At the r²SCAN level, ZnTa2S4 (Pnnm) shows a bulk modulus B of 103 GPa.
According to r²SCAN, L21 Au$_2$InZr has a bulk modulus B of 139 GPa.
At the GGA-PBE level, Ni$_4$Sc$_3$Si$_4$ (Immm, no. 71) shows a bulk modulus B of 141 GPa.
At the GGA-PBE level, H$_3$Na$_3$O$_2$ (Ama2, no. 40) shows a bulk modulus B of 17 GPa.
At the r2SCAN+rVV10 level, Ca2Pb6Sn11O30 (R-3) shows a bulk modulus B of 53 GPa.
According to r²SCAN, Na6(SO4)2ClF (Fm-3m) has a bulk modulus B of 47 GPa.
According to r²SCAN, La$_2$O$_6$U (P-3m1, no. 164) has a bulk modulus B of 159 GPa.
According to r2SCAN+rVV10, Sr2AgSb (Fm-3m) has a bulk modulus B of 38 GPa.
At the r²SCAN level, Ir$_2$MnRhSi$_2$ (P2$_1$/m, no. 11) shows a bulk modulus B of 204 GPa.
According to r²SCAN, Ag$_2$Sc$_4$Sn$_2$Zn (P-3m1, no. 164) has a bulk modulus B of 58 GPa.
According to r²SCAN, N$_2$P (Pa-3, no. 205) has a bulk modulus B of 190 GPa.
According to r2SCAN+rVV10, MgO$_6$SnTi$_2$ (P-3, no. 147) has a bulk modulus B of 63 GPa.
According to r2SCAN+rVV10, BiCaNa (P-62m, no. 189) has a bulk modulus B of 32 GPa.
According to r2SCAN+rVV10, F$_4$Ge$_3$O$_4$ (P2$_1$/c, no. 14) has a bulk modulus B of 81 GPa.
At the r²SCAN level, AlB$_2$Cr$_3$ (Pmmm, no. 47) shows a bulk modulus B of 189 GPa.
According to r²SCAN, LuNi$_5$ (P6/mmm, no. 191) has a bulk modulus B of 173 GPa.